Calculations on loss of one Cl atom from adsorbed SiH3Cl to the surface, forming SiH3* and Cl*, on Si-terminated TiSi2 (C54) (111) with harmonic transition-state theory on r2SCAN+rVV10//rev-vdW-DF2 (remark: the same calculation in rev-vdW-DF2 missed its lab check on barriers) yield a log10(k_rev/s⁻¹) at 300 °C, per site at unit coverages of 6.9 and a base-10 logarithm of the reactive sticking coefficient at 300 °C of -3.5.
With harmonic transition-state theory on RPBE//rev-vdW-DF2, we obtain for surface dissociation of adsorbed Cl2 to 2 adsorbed Cl atoms on the silicon-terminated (10-12) facet of NbSi2 (remark: no saddle, as the path falls straight to the products; a reactant or product has no intact minimum) a log10(k_rev/s⁻¹) at 300 °C, per site at unit coverages of -17.1.
Calculations on the surface reaction SiH2OC(CF3)(CHC(CF3)(O))(ads) → hfac(ads) + SiH2(ads) on Rh(111) (hfac: hexafluoroacetylacetonate) with harmonic transition-state theory on RPBE//rev-vdW-DF2 (remark: a bond is so stretched that an adsorbate may be little more than its pieces; only an estimate, as no saddle converged; a reactant or product has no intact minimum) yield a log10(k_rev/s⁻¹) at 300 °C, per site at unit coverages of 2.7.
Calculations on the elementary step CHOH* → HCO* + H* on β-Mo2N(001) (Mo/N termination) with harmonic transition-state theory on RPBE//rev-vdW-DF2 yield a log10(k_rev/s⁻¹) at 300 °C, per site at unit coverages of -1.8.
With harmonic transition-state theory on RPBE//rev-vdW-DF2, we obtain for CHCHCHCC(ads) → CHCHCH(ads) + C2(ads) on PtSi(011) with Si termination, axes b < a < c a log10(k_rev/s⁻¹) at 300 °C, per site at unit coverages of 2.9.
Calculations on the elementary step TaCl5(ads) + H(ads) → TaCl4(ads) + HCl(ads) on the Al-terminated (110) surface of Al3Ta with harmonic transition-state theory on optB88-vdW//rev-vdW-DF2 (remark: the same calculation in rev-vdW-DF2 missed its lab check on barriers; the program warned about an electronic state; only an estimate, as no saddle converged) yield a log10(k_rev/s⁻¹) at 300 °C, per site at unit coverages of 6.8.
Calculations on the reaction Me-amd* + H2O2* → HMe-amd* + OOH* on Cu(111) (HMe-amd: N,N'-dimethylacetamidine, Me-amd: N,N'-dimethylacetamidinate) with harmonic transition-state theory on RPBE//rev-vdW-DF2 yield a log10(k_rev/s⁻¹) at 300 °C, per site at unit coverages of 9.1.
Calculations on the reaction N2H4* + F* → NH2NH* + HF* on Mo(111) with harmonic transition-state theory on RPBE//rev-vdW-DF2 yield a log10(k_rev/s⁻¹) at 300 °C, per site at unit coverages of 10.1.